Simulation summary

MACE-MPA-0 (machine-learned potential) gives Cd2Be2S3Te [P3m1] a V/N of 21.6 Å³/atom.
DFT-PBE predicts that the (10-10) facet of Ti2ZrC3 [P-3m1] (5.5 Å film) has a nearest-neighbor distance averaged over all atoms of 2.019 angstrom, a slab thickness between the outermost nuclei of 4.206 angstrom and a shortest interatomic distance of 1.985 angstrom.
DFT-PBEsol predicts that the (100) surface of Ga3Al2Sb5 [Imm2] (4.3 Å film) has a nearest-neighbor distance averaged over all atoms of 2.610 angstrom, a slab thickness between the outermost nuclei of 2.777 angstrom and a shortest interatomic distance of 2.600 angstrom.
DFT-PBE predicts that the (11-20) surface of CoAg [P-6m2] (5.4 Å film) has a specific surface energy of 1.02 J/m².
optB88-vdW gives P_{C} in TiHfCSi [Pmc21] (1 in 8) (remark: doubtful: it includes the strain energy of another functional's geometry) a substitution energy E_sub of -1.02 eV.
PET-OMat-S+D3(BJ) (machine-learned potential) predicts that ScYCaTe2Se2 [P2/m] has a bulk modulus B of 42 GPa.
DFT-PBE predicts that the (11-20) surface of MgHgS2 [R3m] (6.2 Å film) has a specific surface energy of 0.37 J/m².
DFT-PBE gives cubic barium zirconium oxide a calculated Eg of 3.25 eV. As measured, BaZrO3 (Pm-3m) has a band gap of 5.3 eV (cubic perovskite).
DFT-PBEsol gives Ge_{Si} (9-fold site) in Mg4BaSi3 [P4/mmm] (16.7% Ge) an a-axis lattice constant of 4.581 angstrom, a unit-cell edge length c of 8.569 angstrom, a mean distance between the dopant and the closest atom of 2.478 angstrom and a per-atom volume change ΔV/V0 of 0.552 %.
DFT-PBEsol gives Al4AsP3 [P63mc] a V/N of 21.0 Å³/atom.
SevenNet-l3i5 (machine-learned potential) gives InAl3N4 [Cmmm] a V/N of 9.7 Å³/atom.
DFT (LDA) gives AlSc2InO6 [R3] a V/N of 10.6 Å³/atom.
DFT-PBE gives the (001) facet of sodium tetrathioarsenate [P-421c] (14.4 Å film) a specific surface energy of 0.24 J/m².
DFT-PBEsol predicts that C_{N} in NbTaN2 [P-6] (1 in 18) has an a-axis lattice constant of 5.190 angstrom, a unit-cell edge length c of 5.796 angstrom, an average distance from the dopant site to its 5 nearest neighbors of 2.135 angstrom and a per-atom volume change ΔV/V0 of 0.254 %.
revPBE+D3(BJ) predicts that a free-standing 2D crystal of β-plumbous oxide [Pbcm] (2 layers) has a calculated Eg of 2.23 eV. In the lab, bulk PbO (massicot, Pbcm) shows a band gap of 2.8 eV.
revPBE predicts that the (11-20) facet of TiZrGe2 [R-3m] (5.7 Å film) has a work function φ of 3.92 eV.
PET-OMAD-S (machine-learned potential) predicts that Zn4CdS5 [I-4m2] has an elastic modulus C44 of 39.93 GPa.
DFT-PBEsol gives the (110) facet of chromium tetraboride [Immm] (4.9 Å film) (remark: doubtful) a nearest-neighbor distance averaged over all atoms of 1.750 angstrom, a slab thickness between the outermost nuclei of 3.119 angstrom and a shortest interatomic distance of 1.644 angstrom.
DFT-PBEsol gives a (010) slab of MoW (about 9 Å thick ({110} on the underlying cubic axes), with Nb for the outermost Mo) a N(E) within ~0.2 eV of EF of 0.707 states/eV per atom.
DFT (LDA) gives the (001) facet of rocksalt yttrium(III) nitride (7.4 Å film) (remark: doubtful: it includes the strain energy of another functional's geometry) a specific surface energy of 1.29 J/m².
DFT-r2SCAN predicts that Sn_{Al} (next to 6 Al and 6 Cu) in η2-CuAl (6.67% Sn) has a N(E) within ~0.4 eV of EF of 0.197 states/eV per atom.
DFT-PBE predicts that Nb2Ta2CN3 [P3m1] has an a-axis lattice constant of 3.004 angstrom and a unit-cell edge length c of 11.09 angstrom.
DFT-r2SCAN predicts that Sb substituting for Si (next to 3 Ge, 2 Si and 5 Ti) in Ti4Ge3Si5 [C2] (20% Sb) has an a-axis lattice constant of 4.975 angstrom, a b-axis lattice constant of 8.573 angstrom, a unit-cell edge length c of 8.744 angstrom, an average distance from the dopant site to its 10 nearest neighbors of 2.799 angstrom and a per-atom volume change ΔV/V0 of 6.000 %.
DFT-PBE gives Sc substituting for Sr in SrHfC3N6 [R3] (1 in 4) a total spin moment ms of the cell of 1 Bohr magnetons and a largest local spin magnetic moment μ_spin of 0.239 Bohr magnetons.
DFT-PBE gives the (10-10) facet of Zr2BC [R-3m] (4.8 Å film) a N(E) within ~0.2 eV of EF of 0.699 states/eV per atom.
PET-MAD-S 1.6 (machine-learned potential) gives AlGa3N3P [Cm] a shear modulus (VRH average) of 84.11 GPa, a Young's modulus (Voigt–Reuss–Hill average) of 213.4 GPa, a VRH Poisson's ratio of 0.268, an empirical-model Hv of 12.70 GPa, a longitudinal wave velocity of the polycrystalline aggregate of 7.356 km s⁻¹ and a transverse sound velocity vt of the polycrystalline aggregate of 4.139 km s⁻¹.
PBE+D4 gives Cd4Ca4As3PCl4 [P-6m2] an alloy formation enthalpy from the P-6m2 parent compounds CdCaAsCl and CdCaPCl of -0.173 meV per atom.
DFT-PBEsol predicts that a (001) slab of tantalum(IV) carbide (about 11 Å thick) has a N(E) within ~0.2 eV of EF of 0.360 states/eV per atom.
DFT-PBEsol predicts that RuPdSi4 [R-3m] has an a-axis lattice constant of 4.005 angstrom, a unit-cell edge length c of 19.76 angstrom, a calculated density of 5.804 g/cm3, a nearest-neighbor distance averaged over all atoms of 2.431 angstrom and a shortest interatomic distance of 2.411 angstrom.
DFT-PBE predicts that the (100) surface of YAlSi [Cmcm] (6.0 Å film) has a N(E) within ~0.2 eV of EF of 0.473 states/eV per atom.
DFT-PBEsol gives cementite-type Pd3P a N(E) within ~0.4 eV of EF of 0.378 states/eV per atom.
PET-OMat-S (machine-learned potential) gives the (010) facet of Si2CGe [Cm] (8.5 Å film) a specific surface energy of 0.99 J/m².